Q: What does HSE06 on r2SCAN geometries give for a Zn atom (bonded to 4 O; 3.56 Å from the defect) at interstitial H (charge -1; as H on metal; nearest metals Zn at 1.6 Å, Zn at 1.8 Å, Zn at 1.8 Å, Zn at 2.5 Å and Zn at 3.3 Å) in amorphous ternary oxide containing indium and zinc in a mole ratio of 1 to 3 (remark: such values missed their lab check; a learned potential made the glass; usually not the lowest form at this charge)?
A: The C_Q(⁶⁷Zn) is -14.8 MHz.

Task: estimate the r2SCAN result for a Zn atom (bonded to 5 O; to 4 O without the defect; 3.65 Å from the defect) at an O vacancy holding two H (charge 0; as two H on metals; the missing O was bonded to 2 Ga and 1 Zn; nearest metals Zn at 1.9 Å, Ga at 1.9 Å, Ga at 2.1 Å, Ga at 3.0 Å and Ga at 3.1 Å) in amorphous 1:1:4 indium-gallium-zinc oxide (remark: such values missed their lab check; a learned potential made the glass; includes a lasting rearrangement of the glass; the sign means little, as η is near 1).
Answer: C_Q(⁶⁷Zn) -11.9 MHz and electric-field-gradient (EFG) asymmetry η 0.99

Q: What does HSE06 on r2SCAN geometries give for a Zn atom (neighbours O at 1.97, 1.99, 2.08 and 2.18 Å; H at 1.78 Å; nearest metal Zn at 2.82 Å; 1.78 Å from the defect) at interstitial H (charge -1; as H on metal; nearest metals Zn at 1.8 Å, In at 1.8 Å, Ga at 2.3 Å, Zn at 2.6 Å and In at 3.5 Å) in amorphous 3:1:2 indium-gallium-zinc oxide (remark: such values missed their lab check; a learned potential made the glass; usually not the lowest form at this charge; the sign means little, as η is near 1)?
A: The C_Q(⁶⁷Zn) is 12.4 MHz and the electric-field-gradient (EFG) asymmetry η is 0.93.

Task: estimate the LAK on r2SCAN geometries result for a Zn atom (bonded to 4 O; 3.34 Å from the defect) at interstitial H (charge +1; as a hydroxyl; nearest metals Zn at 2.4 Å, In at 2.5 Å, In at 2.8 Å, Ga at 2.9 Å and Zn at 2.9 Å) in amorphous 1:3:2 indium-gallium-zinc oxide (remark: such values missed their lab check; a learned potential made the glass).
Answer: C_Q(⁶⁷Zn) 16.9 MHz

Task: estimate the r2SCAN result for a Zn atom (bonded to 4 O; 2.86 Å from the defect) at interstitial H (charge -1; as a hydroxyl; nearest metals Zn at 2.4 Å, Zn at 2.5 Å, Ga at 2.5 Å, Zn at 2.9 Å and Zn at 3.1 Å) in amorphous InGaZnO4 generated with a cooling rate of 270 K/ps (remark: such values missed their lab check; a learned potential made the glass; metals trap two of the electrons, and in HSE06 such forms are almost never as stable as charge +1).
Answer: C_Q(⁶⁷Zn) -23.6 MHz and electric-field-gradient (EFG) asymmetry η 0.20

Q: What does LAK on r2SCAN geometries give for a Zn atom (with a share of the trapped electrons; neighbours O at 1.94, 2.02 and 2.02 Å; nearest metal In at 2.66 Å; 1.62 Å from the defect) at an O vacancy (charge 0; the missing O was bonded to 1 In, 1 Ga and 2 Zn; nearest metals Zn at 1.6 Å, In at 1.9 Å, Zn at 2.3 Å, Ga at 2.5 Å and Zn at 3.2 Å) in amorphous 1:1:2 indium-gallium-zinc oxide (remark: such values missed their lab check; a learned potential made the glass; it may ionize in a larger cell; includes a lasting rearrangement of the glass; the sign means little, as η is near 1)?
A: The C_Q(⁶⁷Zn) is -14.8 MHz and the electric-field-gradient (EFG) asymmetry η is 0.96.

Q: What does HSE06 on r2SCAN geometries give for a Zn atom (bonded to 4 O; to 5 O without the defect; 2.54 Å from the defect) at an O vacancy (charge +2; the missing O was bonded to 2 Ga and 2 Zn; nearest metals Ga at 2.2 Å, Ga at 2.4 Å, Zn at 2.5 Å, Zn at 2.7 Å and Ga at 3.0 Å) in amorphous ternary oxide containing gallium and zinc in a mole ratio of 5 to 1 (remark: such values missed their lab check; a learned potential made the glass; includes a lasting rearrangement of the glass; the sign means little, as η is near 1)?
A: The C_Q(⁶⁷Zn) is 16.9 MHz.

Q: What does HSE06 on r2SCAN geometries give for a Zn atom (bonded to 4 O and 1 H; to 4 O without the defect; 1.88 Å from the defect) at an O vacancy holding one H (charge -1; as H on metal; the missing O was bonded to 3 In and 1 Zn; nearest metals In at 2.0 Å, In at 2.1 Å, Zn at 2.3 Å, In at 2.5 Å and Zn at 3.3 Å) in amorphous 2:1:1 indium-gallium-zinc oxide (remark: such values missed their lab check; a learned potential made the glass; it may ionize in a larger cell; metals trap two of the electrons, and in HSE06 such forms are almost never as stable as charge +1; includes a lasting rearrangement of the glass)?
A: The C_Q(⁶⁷Zn) is -23.2 MHz.

Task: estimate the LAK on r2SCAN geometries result for a Zn atom (bonded to 4 O; 3.51 Å from the defect) at an O vacancy holding one H (charge -1; as H on metal; the missing O was bonded to 4 In; nearest metals In at 2.2 Å, In at 2.4 Å, In at 2.5 Å, In at 2.6 Å and In at 2.6 Å) in amorphous In-Ga-Zn oxide (In:Ga:Zn = 10:1:1) (remark: such values missed their lab check; a learned potential made the glass; it may ionize in a larger cell; metals trap two of the electrons, and in HSE06 such forms are almost never as stable as charge +1).
Answer: C_Q(⁶⁷Zn) -15.7 MHz

Task: estimate the r2SCAN result for a Zn atom (bonded to 4 O; 3.52 Å from the defect) at interstitial H (charge -1; as H on metal; nearest metals Ga at 1.6 Å, Ga at 2.0 Å, Zn at 2.6 Å, Zn at 3.1 Å and In at 3.3 Å) in amorphous 2:1:3 indium-gallium-zinc oxide (remark: such values missed their lab check; a learned potential made the glass; usually not the lowest form at this charge).
Answer: C_Q(⁶⁷Zn) -22.9 MHz and electric-field-gradient (EFG) asymmetry η 0.73

Q: What does r2SCAN give for a Zn atom (bonded to 4 O; 3.30 Å from the defect) at an O vacancy holding one H (charge -1; as H on metal; the missing O was bonded to 1 Ga and 3 Zn; nearest metals Zn at 1.4 Å, Zn at 1.9 Å, Zn at 2.0 Å, Ga at 2.3 Å and Zn at 3.3 Å) in amorphous ternary oxide containing gallium and zinc in a mole ratio of 1 to 5 (remark: such values missed their lab check; a learned potential made the glass; it may ionize in a larger cell; metals trap two of the electrons, and in HSE06 such forms are almost never as stable as charge +1)?
A: The C_Q(⁶⁷Zn) is 19.7 MHz and the electric-field-gradient (EFG) asymmetry η is 0.62.

Task: estimate the r2SCAN result for a Zn atom (bonded to 4 O at 1.93 to 2.10 Å) in amorphous ternary oxide containing indium and zinc in a mole ratio of 1 to 1 (pristine structure from quench run 1) (remark: such values missed their lab check; a learned potential made the glass).
Answer: C_Q(⁶⁷Zn) 24.8 MHz and electric-field-gradient (EFG) asymmetry η 0.81

Q: What does r2SCAN give for a Zn atom (bonded to 4 O; 3.67 Å from the defect) at an O vacancy (charge 0; the missing O was bonded to 3 In and 1 Zn; nearest metals In at 1.9 Å, In at 2.2 Å, Zn at 2.3 Å, In at 2.3 Å and Zn at 3.2 Å) in amorphous In-Ga-Zn oxide (In:Ga:Zn = 4:2:3) (remark: such values missed their lab check; a learned potential made the glass; it may ionize in a larger cell)?
A: The C_Q(⁶⁷Zn) is 15.6 MHz and the electric-field-gradient (EFG) asymmetry η is 0.77.

Q: What does r2SCAN give for a Zn atom (bonded to 4 O; 3.56 Å from the defect) at interstitial H (charge +1; as a hydroxyl; nearest metals Zn at 2.2 Å, Ga at 2.5 Å, In at 2.7 Å, In at 2.7 Å and In at 2.7 Å) in amorphous 5:1:3 indium-gallium-zinc oxide (remark: such values missed their lab check; a learned potential made the glass; the structure isn't a minimum in HSE06)?
A: The C_Q(⁶⁷Zn) is 17.3 MHz and the electric-field-gradient (EFG) asymmetry η is 0.84.

Q: What does LAK on r2SCAN geometries give for a Zn atom (bonded to 4 O; 3.22 Å from the defect) at interstitial H (charge -1; as H on metal; nearest metals Ga at 1.6 Å, Zn at 1.8 Å, Ga at 2.9 Å, Ga at 3.2 Å and Zn at 3.2 Å) in amorphous ternary oxide containing gallium and zinc in a mole ratio of 2 to 1 (remark: such values missed their lab check; a learned potential made the glass; usually not the lowest form at this charge; includes a lasting rearrangement of the glass)?
A: The C_Q(⁶⁷Zn) is 18.2 MHz.

Q: What does LAK on r2SCAN geometries give for a Zn atom (bonded to 4 O; 2.78 Å from the defect) at an O vacancy (charge +2; the missing O was bonded to 2 Ga and 2 Zn; nearest metals Ga at 2.1 Å, Zn at 2.4 Å, Zn at 2.8 Å, Ga at 3.0 Å and Zn at 3.4 Å) in amorphous ternary oxide containing gallium and zinc in a mole ratio of 1 to 2 (remark: such values missed their lab check; a learned potential made the glass; includes a lasting rearrangement of the glass)?
A: The C_Q(⁶⁷Zn) is 30.6 MHz.